DFT results

## lone zinc atom on a free-standing one-layer 1H-WSe$_{2}$ membrane with a top-side Se vacancy dimer, at its deepest site
r²SCAN+rVV10 results
height above the mid-plane of the sheet: 1.69 Å
q$_{Bader}$(Zn): 0.21 e
Hirshfeld moment on Zn: 0.22 Bohr magnetons
total magnetisation: 2 Bohr magnetons
shortest zinc–tungsten distance: 2.60 Å

## O–Ba pair (neutral atoms, isolated), lowest electronic state found, classical scattering by the repulsive part of the potential, by centre-of-mass energy
scalar-relativistic PBE0 results
remark: not checked against measurements
transport cross-section σ$_{tr}$ at E = 100 eV: 3.09 Å²
transport cross-section σ$_{tr}$ at E = 300 eV: 1.93 Å²
transport cross-section σ$_{tr}$ at E = 1000 eV: 0.936 Å²
transport cross-section σ$_{tr}$ at E = 3000 eV: 0.430 Å²